compound	space group	case	functional	remark	⁹¹Zr anisotropic hyperfine coupling constant b (A∥ = a + 2b) [MHz]
monoclinic ZrO2	P21/c	C on O's site next to Ga on Zr's site, charge +2, spin 1/2, on the O site with 3 Zr at a mean 2.09 Å, about C1 symmetry, nucleus: Zr with 7 O at 2.05 to 2.28 Å, 3.11 Å from the atom with the most spin	DD-PBE0 on HSE06 geometries	the isotropic part lacks core polarization	-1.62
HfZrO$_{4}$	Pc, no. 7	lanthanum-tantalum pair ($\mathrm{La_{Zr}}$–$\mathrm{Ta_{Hf}}$), polar orthorhombic phase, Hf and Zr in alternate (001) planes, charge -1, spin 1/2, about C1 symmetry, nucleus: Zr with 7 O at 2.04 to 2.26 Å, 3.45 Å from the atom with the most spin	DD-PBE0 on HSE06 geometries	hardly checked against measurements for such a metal; the isotropic part lacks core polarization	-0.43